Computed values

- interstitial H near the interface of SiO2 on relaxed Si0.5Ge0.5(001), 0.3 Å into the Si0.5Ge0.5 from interface 1, 2 Si neighbours at charge +1, 1 Si at charge -1: HSE06 (remark: one site in one model; this method missed its lab check) A_iso(29Si) of the atom with the highest spin population, q = 0 -333.0 MHz
- a Si vacancy near the interface of HfO2/SiO2 on Si(001), 7.2 Å into the Si from interface 1, the upper (001) face of Si against SiO2, at a site bonded to 4 Si: HSE06 (remark: one site in one model; this method missed its lab check) A_iso(29Si) of the atom with the highest spin population, q = +1 -297.5 MHz